| crystal | symmetry | case | functional | on-site force constant (stiffest axis, with all other atoms held) [eV/Å²] | on-site force constant (middle axis, with all other atoms held) [eV/Å²] | on-site force constant (softest axis, with all other atoms held) [eV/Å²] |
|---|---|---|---|---|---|---|
| bixbyite indium(III) oxide | Ia-3 | defect pair of a F-on-O substitution and a C-on-O substitution, charge -1, C1 symmetry, atom: the defect's F, with 4 In and 2 O as neighbours | r²SCAN | 9.88 | 5.85 | 3.10 |
| ordered Hf$_{0.5}$Zr$_{0.5}$O$_2$ | Pc | defect pair of a Sr-on-Hf substitution and a N-on-O substitution, polar orthorhombic phase, Hf and Zr in alternate (001) planes, charge +1, at a 3-fold site of O, C1 symmetry, atom: the defect's N, with 2 O, 1 Zr, 1 Sr and 1 Hf as neighbours | r²SCAN | 28.2 | 20.6 | 10.7 |